Task: estimate the DD-r²SCAN result for a substitutional Cd atom in Si (N↑ − N↓ equivalent to 3 μB at q = +1 and 2 μB at q = 0) (remark: the spin is unsure; such values missed their lab check).
Answer: vertical emission energy for recombination of a conduction band electron with the defect in charge state +1 0.85 eV, vertical photoionisation energy for electron release from charge state 0 1.09 eV, vertical optical emission energy, defect to valence band, charge 0 before capture 0.06 eV and vertical photoionization energy for hole emission from charge state +1 0.30 eV

Task: estimate the DFT (r2SCAN) result for a substitutional C impurity at the O site adjacent to a substitutional La impurity at the Hf site in monoclinic HfO2 [No. 14] (O site with Hf coordination number 4 and average bond distance 2.20 Å, supercell moment 1 μB for charge -2, 0 μB for charge -3, metastable atomic arrangement for charge -3) (remark: the pair isn't bound at some charges; such energies were too low in their lab check).
Answer: vertical emission energy for recombination of a conduction band electron with the defect in charge state -2 0.50 eV and vertical photoionisation energy for electron release from charge state -3 2.28 eV

Q: What does hybrid DFT (HSE06) give for a substitutional Mg impurity at the Al site adjacent to a H interstitial defect in sapphire (Al2O3) (spin magnetic moments of 1 and 0 μB in charge states +1 and 0, respectively, metastable in charge state +1) (remark: one charge is never the lowest (negative U); such energies were too low in their lab check)?
A: The vertical emission energy for recombination of a conduction band electron with the defect in charge state +1 is 6.16 eV and the vertical photoionization energy for hole emission from charge state +1 is 1.96 eV.

Q: What does HISS give for a substitutional Ti impurity at the Zr site in monoclinic O2Zr [No. 14] (N↑ − N↓ equivalent to 0 μB at q = 0 and 1 μB at q = -1) (remark: the host also self-traps holes; such values missed their lab check)?
A: The vertical optical emission energy, defect to valence band, charge -1 before capture is 2.77 eV and the vertical photoionization energy for hole emission from charge state 0 is 5.09 eV.

Task: estimate the HISS result for Mg on Si's site next to P on C's site in 4H-SiC [P63mc] (on the quasi-cubic site of C and the quasi-cubic site of Si, net spin 3 μB at charge +2 and 2 μB at charge +1) (remark: the spin is unsure; such values missed their lab check).
Answer: vertical emission energy for recombination of a conduction band electron with the defect in charge state +2 2.89 eV and vertical photoionization energy for hole emission from charge state +2 0.79 eV

Q: What does DD-r²SCAN give for Al on Si's site next to interstitial F in alpha-quartz SiO2 [P3221] (net spin 1 μB at charge -1 and 0 μB at charge -2) (remark: it has rearranged away from the named sites; the pair isn't bound at some charges; such values missed their lab check)?
A: The vertical emission energy for recombination of a conduction band electron with the defect in charge state -1 is 3.17 eV, the vertical photoionisation energy for electron release from charge state -2 is 7.14 eV, the vertical optical emission energy, defect to valence band, charge -2 before capture is 3.44 eV and the vertical photoionization energy for hole emission from charge state -1 is 7.41 eV.

Task: estimate the HISS result for a substitutional Mo impurity at the Ti site in rutile O2Ti (N↑ − N↓ equivalent to 1 μB at q = +1 and 2 μB at q = 0) (remark: depends on the cell's size; the host also self-traps holes; such values missed their lab check).
Answer: vertical optical emission energy, defect to valence band, charge 0 before capture 1.80 eV and vertical photoionization energy for hole emission from charge state +1 3.90 eV

Task: estimate the HISS result for Mn on In's site in bixbyite In2O3 [Ia-3] (on the In site with 6 O neighbours at a mean 2.18 Å, net spin 3 μB at charge +1 and 4 μB at charge 0, in a metastable form at charge 0) (remark: such values missed their lab check).
Answer: vertical emission energy for recombination of a conduction band electron with the defect in charge state +1 0.09 eV and vertical photoionisation energy for electron release from charge state 0 2.91 eV

Q: What does hybrid DFT (HSE06) give for a substitutional Li impurity at the Ga site adjacent to an O vacancy in β-Ga2O3 (Ga site: 6-fold O coordination, mean distance 2.00 Å, O site: 3-fold Ga coordination, mean distance 1.87 Å, net moment 1 μB (q = -1) and 0 μB (q = -2), metastable geometry for q = -1) (remark: one charge is never the lowest (negative U); such energies were too low in their lab check)?
A: The vertical emission energy for recombination of a conduction band electron with the defect in charge state -1 is 0.21 eV and the vertical photoionisation energy for electron release from charge state -2 is 2.89 eV.

Q: What does hybrid DFT (HSE06) give for a substitutional C impurity at the N site adjacent to a H interstitial defect in β-N4Si3 [No. 176] (N site with Si coordination number 3 and average bond distance 1.73 Å, supercell moment 0 μB for charge +2, 1 μB for charge +1, metastable atomic arrangement for charge +1) (remark: a lower electronic state was found; one charge is never the lowest (negative U); the pair isn't bound at some charges; such energies were too low in their lab check)?
A: The vertical emission energy for recombination of a conduction band electron with the defect in charge state +2 is 2.02 eV and the vertical photoionization energy for hole emission from charge state +2 is 3.75 eV.

Q: What does DD-r²SCAN give for a substitutional Sc impurity at the Hf site adjacent to an O vacancy in ordered Hf0.5Zr0.5O2 [No. 7] (O site, CN = 2 Hf + 2 Zr, ⟨d⟩ = 2.19 Å, M = 0 μB (q = -1) and 1 μB (q = -2)) (remark: the pair isn't bound at some charges; the host also self-traps holes; such values missed their lab check)?
A: The vertical optical emission energy, defect to valence band, charge -2 before capture is 4.86 eV.

Task: estimate the HISS result for a substitutional Cl impurity at the O site in Cu2O [No. 224] (spin magnetic moments of 1 and 0 μB in charge states 0 and -1, respectively, metastable in charge state -1) (remark: it has rearranged away from the named sites; one charge is never the lowest (negative U); such values missed their lab check).
Answer: vertical emission energy for recombination of a conduction band electron with the defect in charge state 0 0.61 eV, vertical photoionisation energy for electron release from charge state -1 1.31 eV, vertical optical emission energy, defect to valence band, charge -1 before capture 1.54 eV and vertical photoionization energy for hole emission from charge state 0 2.25 eV